We ran r2SCAN on SrLaCuO4 (I4mm) and found that its ΔH_f is -2.5 eV/atom.

We ran r2SCAN+rVV10 on Bi1 Cl6 Lu1 (R-3) and found that its total magnetic moment per atom is 0.0 μB per atom.

When Pt/Ir/Ru(0001) under −2% strain at 150 °C is calculated with PBE, the ε_d is -2.72 eV, the lowest energy of exchange with the subsurface layer is 0.54 eV, the adsorption energy of CO is -1.16 eV and the ν_M–CO (atop) is 516 cm^-1.

We ran r2SCAN on La3CuO5 (R3m) and found that its mean atomic volume is 17 Å^3/atom.

We ran r2SCAN on Ca2 Nb1 O6 Y1 (R3) and found that its total magnetic moment per atom is 0.0 μB per atom.

We ran r2SCAN on Nb3 Ru1 (P4/mmm) and found that its theoretical density is 9.44 g/cm3, its energy relative to the most stable decomposition products is -23 meV/atom, its crystal binding energy relative to isolated atoms is 6.65 eV/atom and its total DOS at the Fermi energy is 0.47 per eV per atom.

When H2P–Si(O)(O)–CH2–Si–F dimers at −1% strain is calculated with r2SCAN ΔSCF with a full core hole, the right-atom Si 2p BE shift is 1.38 eV.

When ThCr2Si2-type BaPd2As2 (I4/mmm) is calculated with r2SCAN, the total magnetic moment per atom is 0.0 μB per atom.

We ran r2SCAN+rVV10 on Cs1 Lu1 Te2 (P-3m1) and found that its ΔH_f is -1.6 eV/atom.

We ran PBEsol on HfO2: polar orthorhombic HfO2 with 1 La, 1 O, 1 Y and 2 H added, and 2 Hf removed, in charge state −2, structure 0e8b1a and found that its energy change from the start is -0.31 eV.

We ran PBEsol on Al2 C5 Ti2 W2 (P-6m2) and found that its total magnetic moment per atom is 0.0 μB per atom.

We ran PBE on La1 Os4 Zr1 (P-3m1) and found that its total magnetic moment per atom is 0.0 μB per atom.